[r2SCAN+rVV10] amorphous SiO2 with 4.1 F per nm², etch step (*O)3SiF + H(g) → (*O)2SiHF + *O• (H• breaking the Si-O back bond, from the Si side), at a site where one Si atom starts bonded to F at 1.56, O at 1.61, O at 1.62, O at 1.63 Å, 1.45 nm² cell (remark: one patch of a glass that a learned potential made; one site of one small amorphous model; the surface is metastable, as it has a lower form): interatomic Si-H distance in the activated complex (bond made by the reaction) = 1.52 angstrom, silicon-oxygen distance in the transition-state geometry, for the bond that breaks = 2.09 angstrom, lower bound on the barrier's imaginary frequency along the reaction coordinate at the transition state = 444 1/cm